Calculated properties

r2SCAN+rVV10 on rev-vdW-DF2 geometries predicts that an ordered monolayer of the thiol C18H38S (R-SH → RS* + ½ H2, R = octadecyl) on bare WC(0001), ending in W (5.47 molecules per nm², 2 per cell) (remark: not checked against measurements) has a SAM formation energy per molecule vs the unfunctionalized surface and gas-phase precursor (negative if exothermic) of -3.73 eV and a bare-surface work function Φ_0 of 5.15 eV.